Calculated properties

Q: What does r2SCAN+rVV10 give for the band of the rock of NH2 bonded to Si (the higher in wavenumber of 2 such; 4 modes per cell) at the reacting site after the step N-H* + MoCl5 → N-MoCl4* + HCl on NH2/NH-terminated β-Si3N4(0001) (6.0 NH2 nm⁻², 6.0 NH nm⁻²) (slab model with a cell area of 1.5 nm²) (remark: not checked against measurements; the product may have lower forms)?
A: The infrared intensity (per cell, field normal to the surface) is 24 km/mol.

Q: What does r²SCAN give for an In atom (bonded to 4 O; to 5 O without the defect; 2.59 Å from the defect) at an O vacancy (charge +2; the missing O was bonded to 2 In and 1 Ga; nearest metals In at 2.5 Å, In at 2.6 Å, Ga at 2.9 Å, Ga at 3.1 Å and In at 3.5 Å) in a-InGaO (In:Ga = 3:1) (remark: such values missed their lab check, which had only other elements; a learned potential made the glass)?
A: The quadrupole coupling C_Q of ¹¹⁵In is 232 MHz and the field-gradient asymmetry η is 0.88.

Q: What does HSE06 ΔSCF on r2SCAN+rVV10 geometries give for a C atom (in C6H18HfN3; bonded to 3 H and N; one of 6 alike) of the adsorbed product of the step O-H* + Hf(NMe2)4 → O-Hf(NMe2)3* + HNMe2 on Si0.5Ge0.5(100), with OH on each dimer's Si and H on its Ge, on alternate sides of the row (coverage 0.82 per nm²) (remark: its lab check passed, but had no case like this; one random arrangement of the alloy; the product may have lower forms)?
A: The core-level C 1s binding energy (from the vacuum level of the adsorbate-free surface, calibrated to one measured line) is 290.36 eV.

Task: estimate the r2SCAN+rVV10 result for SiMe3(NEt2) adsorbed on bare θ-TaN(0001), ending in Ta (coverage 1.12 per nm², intact) (remark: the surface is metastable, as it has a lower form; at best metastable, as a reacted form is lower in r2SCAN+rVV10).
Answer: shortest bond from adsorbate N to surface Ta 2.51 Å, shortest bond from adsorbate H to surface Ta 2.23 Å, largest change in Si-N bond length on adsorption 0.105 Å, largest change in C-N bond length on adsorption 0.043 Å and largest change in C-H bond length on adsorption 0.021 Å

Task: estimate the harmonic transition-state theory on optB88-vdW//rev-vdW-DF2 result for the reaction H2* → 2 H* on Ru(0001) precovered with 1.3 PhEt per nm² (1.59 nm² cell, PhEt: ethylbenzene) (remark: the same calculation in rev-vdW-DF2 missed its lab check on clean surfaces' barriers).
Answer: log10 of the forward rate constant in s⁻¹ (200 °C) 13.0, log10 of the forward rate constant in s⁻¹ (300 °C) 13.1, log10 of the forward rate constant in s⁻¹ (400 °C) 13.1, log10 of the backward rate constant in s⁻¹ (300 °C, per site at unit coverages) 8.2 and log10 of the reaction probability per collision from the gas (300 °C, if the layer doesn't block it) 0.0

Q: What does optB88-vdW//rev-vdW-DF2 give for SiBrI2 adsorbed on Si-terminated hexagonal MoSi2(10-11) (remark: the same calculation in rev-vdW-DF2 missed its lab check; the surface itself rearranges)?
A: The formation energy (against HBr(g), SiH4(g), HI(g) and H2(g)) is -3.48 eV.

Task: estimate the r2SCAN+rVV10 result for the 180° (100) wall between ferroelectric domains of Pca21 orthorhombic Zr0.75Hf0.25O2 (with the tetragonal pattern kept and the polar layers in register, cations ordered with one Hf in each 12-atom cell) (remark: not checked against measurements).
Answer: theoretical band gap (of a single domain, on the supercell's k-mesh) 4.48 eV, theoretical band gap (with the walls, on the supercell's k-mesh) 4.27 eV, valence band edge relative to a single domain's 0.09 eV and conduction band edge relative to a single domain's -0.12 eV

Task: estimate the rev-vdW-DF2 result for an ordered monolayer of the phosphonic acid C12H11O3P (R-PO(OH)2 → RPO3H* + H*, R = biphenyl-4-yl, H* on a surface anion) on adsorbate-free Cu2O(111) (molecular coverage 3.23 nm⁻², 1 per periodic cell) (remark: not checked against measurements; a non-stoichiometric surface may be more stable; includes a rearrangement of the surface).
Answer: reaction energy per molecule (from the uncoated surface and the gas, negative if favourable) -2.85 eV and reaction energy per area (from the uncoated surface and the gas, negative if favourable) -9.2 eV/nm²

Task: estimate the LC-ωPBE-D3(BJ)/SMD//B3LYP-D4 result for the aqueous cleavage of the Si-O bond of Si(OH)3-OSiF3 (a cluster model of SiO2) by OH⁻ (3 further explicit waters, etchant at 1 mol/L, associative path) (remark: this method missed its lab check).
Answer: Gibbs energy of the reactant complex relative to the separated reactants (25 °C) -21.2 kJ/mol, Gibbs energy of the first transition state relative to the separated reactants (Si-O forms and 2 H transfers, 25 °C) 33.0 kJ/mol, Gibbs energy of the intermediate relative to the separated reactants (adduct, 25 °C) -14.5 kJ/mol, Gibbs energy of the second transition state relative to the separated reactants (Si-O breaks, 25 °C) -3.3 kJ/mol and Gibbs energy of the product complex relative to the separated reactants (25 °C) -40.5 kJ/mol

Task: estimate the r2SCAN-D4//ωB97X-D3(BJ) result for gaseous SiHBr3 (name: tribromosilane) (remark: this method's mean absolute error is over its lab check's limit).
Answer: vertical ionization energy 10.18 eV

Q: What does GGA-PBEsol give for LaLuO3 perovskite ((001) epilayer, biaxial strain -1%, SG P21/m, pseudocubic a ≤ b, single domain, T = 0 K, const. strain) (remark: not checked against measurements)?
A: The lowest principal static permittivity is 25.3, the middle principal static permittivity is 30.8 and the highest principal static permittivity is 35.1.

Task: estimate the HSE06 on r2SCAN geometries result for an O atom (bonded to 1 In and 2 Ga; 2.77 Å from the defect) at an O vacancy holding one H (charge -1; as H on metal; the missing O was bonded to 1 In and 3 Ga; nearest metals Ga at 1.5 Å, Ga at 2.1 Å, Ga at 2.1 Å, In at 2.3 Å and In at 3.5 Å) in a-InGaO (In:Ga = 1:5) (remark: such values missed their lab check; a learned potential made the glass; metals trap two of the electrons, and in HSE06 such forms are almost never as stable as charge +1).
Answer: quadrupole coupling C_Q of ¹⁷O 5.28 MHz

Task: estimate the r²SCAN result for a freestanding (111) thin film (t = 1.78 nm) of Ir in Fm-3m, no. 225 (slab of 8 atomic layers, ordered H adlayer (7.8 atoms/nm²) on the top surface, 300 K, transport along [10-1], projected onto atomic spheres).
Answer: share of the ballistic conductance (layer 6 from the top) 11.7 %, share of the ballistic conductance (layer 7 from the top) 14.0 % and share of the ballistic conductance (layer 8 from the top) 16.1 %

Q: What does rev-vdW-DF2 give for breakdown of MoO(OH)Cl2 already adsorbed on molybdenum (110) into MoOCl2* and OH* (remark: this method missed its lab check; the saddle has no imaginary mode on a rigid slab; further bonds break past the saddle)?
A: The activation barrier from the adsorbed reactant is 0.48 eV.

Q: What does vdW-DF2 give for HCl adsorbed on bare Cu(110) (coverage 0.93 per nm², reacted: split into Cl (on Cu) and H (on Cu), 1 Cl-H bond opened) (remark: the same calculation in r2SCAN+rVV10 missed its lab check; other products may be lower)?
A: The reactive adsorption energy from the gas (negative if exothermic) is -1.26 eV.

Q: What does rev-vdW-DF2 give for AlH(CH3)Cl(ads) → AlH(CH3)(ads) + Cl(ads) on IrAl(110) with mixed Al/Ir termination (remark: this method puts whole depositions too far uphill; a bond is so stretched that an adsorbate may be little more than its pieces)?
A: The reaction energy (each species adsorbed separately) is 0.23 eV.

Q: What does ωB97M-V//ωB97X-D3(BJ) give for the gas-phase dissociation Ir(chd)⁺ → Ir⁺ + chd (chd: 1,3-cyclohexadiene) (remark: not checked against measurements; includes a large, rough spin-orbit shift; a ground state's spin is unsure)?
A: The dissociation energy at 0 K is 4.97 eV.

Q: What does HSE give for Ca_Sn in rutile SnO2 (charge state -2)?
A: The distance from Ca to O (the 2 nearest O) is 2.20 Å, the stretching force constant between Ca and O (the 2 nearest O) is 5.7 eV/Å², the distance from Ca to O (the 3rd to 6th nearest O) is 2.24 Å and the stretching force constant between Ca and O (the 3rd to 6th nearest O) is 4.5 eV/Å².

Q: What does transition-state theory on r2SCAN+rVV10 give for the reaction Mo(NMe2)4 → C8H23MoN4* + H* (by C-H scission; Mo(NMe2)4 = tetrakis(dimethylamido)molybdenum) at a full inhibitor layer of bis(dimethylamino)dimethylsilane (bound by SiMe2(NMe2)2 → SiC4H12N* + C2H6N*; 1.3 per nm²) on W (110), bare (in-plane cell area 1.48 nm², pressure of the gas 10 Pa) (remark: not checked against measurements; with estimated vibrations)?
A: The Arrhenius activation energy of the reaction from the adsorbed state (250 °C) is 1.49 eV, the log10 of the prefactor of the reaction from the adsorbed state in s⁻¹ (250 °C) is 8.6, the log10 of the rate constant of the reaction from the adsorbed state in s⁻¹ (250 °C) is -5.8, the log10 of the reverse rate constant in s⁻¹ (250 °C) is 2.6 and the log10 of the reaction probability per collision (250 °C) is -19.1.

Q: What does r²SCAN give for P_Si in 3C-SiC in F-43m, no. 216 (3C polytype, charge +1, Td symmetry, atom: the defect's P, with 4 C as neighbours)?
A: The single-atom (Einstein) wavenumber (stiffest axis, with all other atoms held) is 516 cm-1, the single-atom (Einstein) wavenumber (middle axis, with all other atoms held) is 515 cm-1 and the single-atom (Einstein) wavenumber (softest axis, with all other atoms held) is 514 cm-1.

Q: What does ωB97M-V//ωB97X-D3(BJ) give for the reaction BH2(NH2)(g) → BH(NH2)(g) + H(g) (remark: not checked against measurements)?
A: The bond dissociation energy at 0 K is 4.56 eV.

Q: What does HSE06 on r2SCAN geometries give for an In atom (bonded to 5 O; 3.97 Å from the defect) at an O vacancy holding one H (charge -1; as H on metal; the missing O was bonded to 1 In, 1 Ga and 1 Zn; nearest metals In at 1.9 Å, Ga at 2.1 Å, Zn at 2.1 Å, Ga at 2.8 Å and Ga at 3.2 Å) in amorphous InGaZnO4 (remark: such values missed their lab check, which had only other elements; a learned potential made the glass; it may ionize in a larger cell; metals trap two of the electrons, and in HSE06 such forms are almost never as stable as charge +1)?
A: The quadrupole coupling C_Q of ¹¹⁵In is 287 MHz.

Task: estimate the r²SCAN result for Ru on Ta's site in B-Ta2O5 in C2/c.
Answer: Bader charge of the Ru atom (defect charge +3) 2.52 e, Bader charge of the Ru atom (defect charge +2) 2.42 e, Bader charge of the Ru atom (defect charge +1) 2.32 e, Bader charge of the Ru atom (defect charge 0) 2.21 e, Bader charge of the Ru atom (defect charge -1) 1.97 e and Bader charge of the Ru atom (defect charge -2) 1.71 e

Q: What does B2GP-PLYP-D3(BJ)//ωB97X-D3(BJ) give for the gas-phase dissociation Mo(CO)(N2) → Mo(CO) + N2 (remark: not checked against measurements; a ground state's spin is unsure)?
A: The bond dissociation energy at 0 K is 0.84 eV.